At the GGA-PBEsol level, BaGe₃O₄ (No. 190) (remark: without LO-TO splitting) shows a highest zone-center phonon frequency of 650 cm-1. At the rev-vdW-DF2 level, ScPo (No. 194) (remark: without LO-TO splitting) shows a highest zone-center phonon frequency of 180 cm-1. At the r²SCAN level, TiPt₂Al (No. 123) (-3% equibiaxial strain in (001)) (remark: without LO-TO splitting) shows a highest zone-center phonon frequency of 364 cm-1. At the PET-OMAD-S (machine-learned potential) level, PbCd₃S₃Se (No. 160) (remark: without LO-TO splitting) shows a highest zone-center phonon frequency of 291 cm-1.